With HSE06, we obtain for Hᵢ in BN [F4̄3m] (charge 0, spin 1/2, about C3v symmetry, nucleus: B with 1 H at 1.31 Å and 3 N at 1.51 Å, with the most spin) (remark: in a test radical the isotropic part was over 25% off the all-electron value) a boron-11 hyperfine tensor eigenvalue closest to zero of 14.4 MHz, a boron-11 HFC principal value (second largest in magnitude) of 14.4 MHz, a largest-magnitude principal value of the ¹¹B hyperfine tensor of 158 MHz and a part of the ¹¹B hyperfine constant a_iso due to core-electron spin polarization of -72.0 MHz.
Calculations on the B(Si)-Cuᵢ complex in alpha-quartz SiO₂ [P3₂21] (charge -1, spin 1/2, about C2 symmetry, nucleus: B with 4 O at 1.43 to 1.51 Å, part of the defect, 2.65 Å from the atom with the most spin) with HSE06 (remark: this charge is never the stable one; in a test radical the isotropic part was over 25% off the all-electron value) yield a boron-11 hyperfine tensor eigenvalue closest to zero of 0.00 MHz, a boron-11 HFC principal value (second largest in magnitude) of 0.27 MHz, a largest-magnitude principal value of the ¹¹B hyperfine tensor of 1.02 MHz and a part of the ¹¹B hyperfine constant a_iso due to core-electron spin polarization of 0.12 MHz.
With HSE06, we obtain for interstitial B in monoclinic HfO2 [P21/c] (charge 0, spin 1/2, about C1 symmetry, nucleus: B with 2 O at 1.48 to 1.50 Å and 3 Hf at 2.36 to 2.74 Å, part of the defect and with the most spin) (remark: this charge is never the stable one; in a test radical the isotropic part was over 25% off the all-electron value) a boron-11 hyperfine tensor eigenvalue closest to zero of 64.7 MHz, a boron-11 HFC principal value (second largest in magnitude) of 66.4 MHz, a largest-magnitude principal value of the ¹¹B hyperfine tensor of 146 MHz and a part of the ¹¹B hyperfine constant a_iso due to core-electron spin polarization of -33.0 MHz.
Calculations on the B(Si)-Zn(Si) complex in c-Si (charge 0, spin 1/2, about Cs symmetry, nucleus: B with 3 Si at 2.04 Å, part of the defect, 4.29 Å from the atom with the most spin) with HSE06 (remark: the ground state is unsure; probably depends on the cell's size; in a test radical the isotropic part was over 25% off the all-electron value) yield a boron-11 hyperfine tensor eigenvalue closest to zero of -0.02 MHz, a boron-11 HFC principal value (second largest in magnitude) of 1.40 MHz, a largest-magnitude principal value of the ¹¹B hyperfine tensor of -1.66 MHz and a part of the ¹¹B hyperfine constant a_iso due to core-electron spin polarization of -1.05 MHz.
Calculations on the B(Si)-V(Si) complex in zinc blende Si₀.₅Ge₀.₅ [F4̄3m] (an ordered alloy, charge 0, spin 1/2, about Cs symmetry, nucleus: B with 4 Ge at 2.07 to 2.18 Å, part of the defect, 6.01 Å from the atom with the most spin) with HSE06 (remark: in a test radical the isotropic part was over 25% off the all-electron value) yield a boron-11 hyperfine tensor eigenvalue closest to zero of 0.32 MHz, a boron-11 HFC principal value (second largest in magnitude) of 0.47 MHz, a largest-magnitude principal value of the ¹¹B hyperfine tensor of 1.89 MHz and a part of the ¹¹B hyperfine constant a_iso due to core-electron spin polarization of -0.59 MHz.
With HSE06, we obtain for the B(Si)-V(N) complex in Si₂N₂O [Cmc2₁] (charge -1, spin 1/2, about C1 symmetry, nucleus: B with 1 O at 1.42 Å and 2 N at 1.50 to 1.54 Å, part of the defect and with the most spin) (remark: this charge is never the stable one; in a test radical the isotropic part was over 25% off the all-electron value) a boron-11 hyperfine tensor eigenvalue closest to zero of 59.4 MHz, a boron-11 HFC principal value (second largest in magnitude) of 60.3 MHz, a largest-magnitude principal value of the ¹¹B hyperfine tensor of 107 MHz and a part of the ¹¹B hyperfine constant a_iso due to core-electron spin polarization of -19.0 MHz.
Calculations on the B(Si)-P(Si) complex in beta-Si₃N₄ (charge -1, spin 1/2, about C1 symmetry, nucleus: B with 4 N at 1.59 to 1.61 Å, part of the defect, 3.04 Å from the atom with the most spin) with HSE06 (remark: this charge is never the stable one; in a test radical the isotropic part was over 25% off the all-electron value) yield a boron-11 hyperfine tensor eigenvalue closest to zero of 58.7 MHz, a boron-11 HFC principal value (second largest in magnitude) of 59.0 MHz, a largest-magnitude principal value of the ¹¹B hyperfine tensor of 76.4 MHz and a part of the ¹¹B hyperfine constant a_iso due to core-electron spin polarization of -5.50 MHz.
With HSE06, we obtain for the B(Ga)-Nᵢ complex in hexagonal GaN (charge 0, spin 1/2, about Cs symmetry, nucleus: B with 4 N at 1.50 to 1.65 Å, part of the defect, 1.5 Å from the atom with the most spin) (remark: in a test radical the isotropic part was over 25% off the all-electron value) a boron-11 hyperfine tensor eigenvalue closest to zero of -13.6 MHz, a boron-11 HFC principal value (second largest in magnitude) of -20.8 MHz, a largest-magnitude principal value of the ¹¹B hyperfine tensor of -22.4 MHz and a part of the ¹¹B hyperfine constant a_iso due to core-electron spin polarization of 2.18 MHz.
Calculations on B(Ge) in α-quartz GeO₂ (charge 0, spin 1/2, about C1 symmetry, nucleus: B with 3 O at 1.37 to 1.38 Å, part of the defect, 2.53 Å from the atom with the most spin) with HSE06 (remark: in a test radical the isotropic part was over 25% off the all-electron value) yield a boron-11 hyperfine tensor eigenvalue closest to zero of -1.31 MHz, a boron-11 HFC principal value (second largest in magnitude) of -1.66 MHz, a largest-magnitude principal value of the ¹¹B hyperfine tensor of 2.31 MHz and a part of the ¹¹B hyperfine constant a_iso due to core-electron spin polarization of 0.09 MHz.